Task: estimate the PBEsol+DMFT result for VW₃Se₈ (Pmm2, #25) ((010) in-plane biaxial strain of -0.5%).
Answer: largest persistent d-electron local moment in the paramagnet 0.375 Bohr magnetons, highest instantaneous on-site magnetic moment of the d electrons 1.847 Bohr magnetons and QP mass enhancement 1.252

Q: What does r2SCAN+D3(BJ) give for C₈H₇BrO₂Ru (P1̄, #2) (remark: doubtful)?
A: The directionally averaged hole effective mass (harmonic mean) is 7.461 m_0.

Task: estimate the GGA-PBEsol result for stannite-type Cu₂HgGeS₄ ((110) in-plane biaxial strain of -2%).
Answer: energy relative to the unstrained structure 6.786 meV per atom and ⟨σ_∥⟩ (tension positive) -2.821 GPa

Q: What does SevenNet-0 (machine-learned potential) give for V2RuPt (Cmmm)?
A: The mean atomic volume is 14 A^3/atom.

Task: estimate the GGA-PBEsol result for OsNiF₆ (R3̄, #148).
Answer: mean density of states in a window of roughly ±0.2 eV centred on E_F 0.493 states/eV per atom, spin polarization around the Fermi energy -99.92 % and highest spin magnetic moment among all atomic sites 1.607 Bohr magnetons

Task: estimate the r²SCAN result for ZnSe2 (Fm-3m).
Answer: mean density of states in a window of roughly ±0.2 eV centred on E_F 0.561 states/eV per atom and Fermi-surface average of v_F 9.266 10⁵ m/s

Task: estimate the SevenNet-l3i5 (machine-learned potential) result for La₃TaS₇ (Cmcm, #63).
Answer: enthalpy of formation -1.8 eV atom⁻¹

Task: estimate the SCAN result for BaPbTi₂O₆ (Amm2, #38) (+2.4% strain applied along the [010] axis).
Answer: mean atomic volume 13 A^3/atom

Q: What does r2SCAN+D3(BJ) give for krypton (Fm3̄m, #225) (at 4 GPa)?
A: The VRH Poisson's ratio is 0.317.

Task: estimate the r²SCAN result for Hf₃NbCN₃ (Amm2, #38) ((001) biaxial strain, ε_∥ = -1.5%, ε_⊥ = 0).
Answer: mean density of states in a window of roughly ±0.2 eV centred on E_F 0.278 states/eV per atom and ⟨σ_∥⟩ (tension positive) -11.85 GPa

Q: What does GGA-PBEsol give for MgLiCuSiSTe₃ (P1, #1)?
A: The calculated bandgap energy is 1.1 eV.

Task: estimate the r²SCAN result for Pd₂Zn₃ (P3̄m1, #164) ((0001) in-plane biaxial strain of +2%).
Answer: calculated bandgap energy 0.0 eV